Within DFT-PBEsol, TiAuIn [Cmcm] (remark: doubtful: the average over energy may be far from the value at the Fermi level itself, and can even change the other way) is found to have a density of electronic states g(E) within roughly 0.4 eV on either side of the Fermi level of 0.929 states/eV per atom. Within DFT-PBEsol, a neutral C vacancy in MgY3C [Pm-3m] (40-atom cell) is found to have a density of electronic states g(E) within roughly 0.4 eV on either side of the Fermi level of 1.066 states/eV per atom. The point defect Cu_P× in Cu7P (copper phosphide) [Fm-3m, No. 225] (calculated in a cell of 32 atoms) was studied in DFT-r2SCAN, where its density of electronic states g(E) within roughly 0.4 eV on either side of the Fermi level equals 0.279 states/eV per atom. A neutral Mn-on-Ga antisite (6-fold site) in MnFe6Ga6 [Immm] (26-atom cell) was studied in DFT-r2SCAN, where its density of electronic states g(E) within roughly 0.4 eV on either side of the Fermi level equals 0.439 states/eV per atom, its spin polarization ratio near the Fermi energy equals -20.07 %, its total spin magnetic moment of the cell equals 35.75 Bohr magnetons and its maximum site-projected spin moment equals 3.829 Bohr magnetons. The point defect Zr_La (site 2 of 2) in intermetallic La6RuIr2Rh [R3, No. 146] (1 in every 18 substituted) was studied in DFT-PBEsol, where its density of electronic states g(E) within roughly 0.4 eV on either side of the Fermi level equals 0.591 states/eV per atom. intermetallic NbW6Mo5 [Immm, No. 71] was studied in r²SCAN+SOC, where its density of electronic states g(E) within roughly 0.4 eV on either side of the Fermi level equals 0.446 states/eV per atom. Within DFT-r2SCAN, Cl substituting for O (site 3 of 3) in CaNb3O6 [Immm] (1 in 24) is found to have a density of electronic states g(E) within roughly 0.4 eV on either side of the Fermi level of 0.312 states/eV per atom. The point defect Mo_Ti in Ge2PTi3Zr3 [P-62m, No. 189] (1 in every 9 substituted) was studied in DFT-PBEsol, where its density of electronic states g(E) within roughly 0.4 eV on either side of the Fermi level equals 0.602 states/eV per atom. The point defect Pt_Au in L12-ordered Au3Cu (1 in every 24 substituted) was studied in DFT-PBEsol, where its density of electronic states g(E) within roughly 0.4 eV on either side of the Fermi level equals 0.282 states/eV per atom. intermetallic Ba5Ga5Sn [P-6m2, No. 187] was studied in DFT-PBEsol, where its density of electronic states g(E) within roughly 0.4 eV on either side of the Fermi level equals 0.443 states/eV per atom. Within DFT-HSE06, the point defect V_O× in Sr2TiGaO6 (strontium titanium gallium oxide) [Fm-3m, No. 225] (calculated in a cell of 30 atoms) (remark: doubtful: the average over energy may be far from the value at the Fermi level itself, and can even change the other way) is found to have a density of electronic states g(E) within roughly 0.4 eV on either side of the Fermi level of 0.264 states/eV per atom. Within HISS+SOC, the point defect Zr_i× in intermetallic ZrRhAl2 [P4/mmm, No. 123] (calculated in a cell of 32 atoms) is found to have a density of electronic states g(E) within roughly 0.4 eV on either side of the Fermi level of 0.367 states/eV per atom.